Computed values

crystal	symmetry	system	theory	density of states within about 0.4 eV of the Fermi level [states/eV per atom]
ZrTiMoSi6	P2, monoclinic	sodium atom occupying a zirconium lattice site (NaZr), 1 in 4	DFT-PBEsol	0.343
GeSi3C3Sn	P3m1, trigonal	neutral tin on the germanium site (SnGe), 32-atom cell	DFT-PBEsol	0.145